Calculated properties

* MoO(CH3)F3 + H → MoOF3 + CH4 reaction with all species adsorbed on Mo(110): rev-vdW-DF2 (remark: this method puts whole depositions too far uphill) ΔE_rxn (species adsorbed separately) 0.10 eV
* SiCl3I* -> SiCl3* + I* on RhSi(011) with the MnP structure, Si-terminated, in the b < a < c setting: optB88-vdW//rev-vdW-DF2 (remark: not checked against measurements) ΔE_rxn (species adsorbed separately) -1.32 eV
* the reaction Ta(NH3)I4* → Ta(NH2)I4* + H* on N-terminated ε-TaN(10-11): RPBE//rev-vdW-DF2 (remark: this method puts whole depositions too far uphill) ΔE_rxn (species adsorbed separately) -1.01 eV
* SiN(C(CH3)(NCH3))(CH3)* → Me-amd* + Si* on Ir(111), Me-amd: N,N'-dimethylacetamidinate: rev-vdW-DF2 (remark: not checked against measurements) ΔE_rxn (species adsorbed separately) -0.35 eV
* amorphous phase of SiO2, reaction Si-O + NH3 → Si-NH2 + H-O of one molecule with one Si-O bond, averaged over 3 representative bonds: PBE0-D3(BJ) on r²SCAN+rVV10 geometries (remark: the same calculation in r2SCAN+rVV10 missed its lab check on reaction energies; a learned potential made the glass) ΔE_rxn (vs. free molecule + empty glass, negative = favourable) 1.01 eV
* reaction Mo((CH3)3CN)2(HN(CH3)2)(N(CH3)2)(NH)* → Mo((CH3)3CN)2(N(CH3)2)(NH)* + HN(CH3)2* on Mo/N-terminated β-Mo2N(001): RPBE//rev-vdW-DF2 (remark: this method puts whole depositions too far uphill; the program warned about an electronic state) ΔE_rxn (species adsorbed separately) -1.96 eV
* COOH* dissociation to COH* + O* at the (0001) surface of ruthenium: optB88-vdW//rev-vdW-DF2 (remark: not checked against measurements) ΔE_rxn (species adsorbed separately) -0.76 eV
* a-Si3N4 with 4.3 F/nm² and 4.3 NH/nm², reaction F* + HfCp(NMe2)3 → NMe2* + Hf(C5H5)F(NMe2)2 (HfCp(NMe2)3 = (cyclopentadienyl)tris(dimethylamido)hafnium), 1.16 nm² periodic slab model: optB88-vdW//r²SCAN+rVV10 (remark: not checked against measurements; its edge-sharing tetrahedra may be unusually reactive; one patch of a glass that a learned potential made; the product isn't quite the equation's; the slab has a lower form) net reaction energy with reactants and products at infinite separation -0.66 eV
* clean Ge(001)-(2×1) surface, reaction SiH2(g) → SiH2* (addition to dangling bonds; the Si atom bridges the two sites) at neighbouring atoms of two dimers in one row (bare Ge and bare Ge), 2.56 nm² simulation cell: RPBE//r²SCAN+rVV10 (remark: not checked against measurements; a structure isn't fully relaxed) ΔE_rxn from the separated reactants to the product -2.33 eV
* H-covered Si(001)-2×1, with its top three layers of Ge, reaction H* + H* → H2(g) (recombinative desorption) with one atom from each of two neighbouring top atoms that aren't dimerised (GeH-H and GeH-H), 2.36 nm² simulation cell: RPBE//r²SCAN+rVV10 (remark: not checked against measurements) net reaction energy to the desorbed, separated products -0.36 eV, E_rxn, adsorbed final state, no desorption -0.34 eV, desorption energy of the volatile product -0.02 eV
* bare (001) face of TiSi2 in the C54 structure (Strukturbericht notation), reaction Hf(NMe2)4 → Hf(NMe2)3* + NMe2* (Hf(NMe2)4 = tetrakis(dimethylamido)hafnium) at a full inhibitor layer of pyridine (bound by pyridine → C5H4N* + H*; 3.8 per nm²), 1.57 nm² periodic slab model: r²SCAN+rVV10 (remark: not checked against measurements; the inhibitors move aside, over an unknown barrier; the slab has a lower form) adsorbed-product state energy with respect to the isolated reactants 0.90 eV
* reaction Al(CH3CH(CH2)CH3)2(Me-amd)* → Al(CH3CH(CH2)CH3)2* + Me-amd* on Al-terminated RuAl(100), Me-amd: N,N'-dimethylacetamidinate: RPBE//rev-vdW-DF2 (remark: this method puts whole depositions too far uphill) ΔE_rxn (species adsorbed separately) -0.55 eV